Computed values

Formula & Symmetry & Theory & Result \\
\hline
TiAg intermetallic & No. 123 & PET-OMAD-S (machine-learned potential) & bulk modulus K 120 GPa \\
Y$_{2}$VAsO$_{8}$ & No. 82 & r2SCAN0 & theoretical band gap 5.67 eV \\